ScGaAl2N4 [P3m1] by DFT-PBEsol -> a-axis length 3.216 Å, lattice constant c 10.36 Å
Nb2CN [P3m1] by DFT-PBEsol -> a-axis length 3.252 Å, lattice constant c 5.793 Å, D<sub>calc</sub> 6.630 g/cm³, average nearest-neighbor distance ⟨d<sub>NN</sub>⟩ 2.013 Å, closest atom–atom distance 2.009 Å